We ran r2SCAN on Ta6NiOs [Pm-3] and found that its computed band gap Eg is 0.00 eV.
We ran r2SCAN on orthorhombic ScAgAl3(110) surface [Cmmm] and found that its workfunction is 4.08 eV.
We ran r2SCAN on rhombohedral Li5Zn2N3 [R3m] and found that its volume per atom is 11.2 Å3/atom.
When orthorhombic HgAlSiO4(OH) [Pnma] is calculated with r2SCAN, the clamped-ion permittivity ε∞ computed with the r2SCAN functional is 3.64.
When rhombohedral TaN2H2(0001) surface [R-3m] is calculated with vdW-DF-cx, the workfunction is 2.29 eV.
We ran r²SCAN+rVV10 on orthorhombic Cs2Te2(031) surface [Pbam] and found that its γ_surf is 0.29 J/m2.
We ran r²SCAN+rVV10 on orthorhombic CdHfO3·H2O [Amm2] and found that its volume per atom is 11.0 Å3/atom.
We ran r²SCAN+rVV10 on rhombohedral indium(I) sulfide [R-3m] and found that its shear modulus of elasticity is 15 GPa and its elastic modulus is 40 GPa.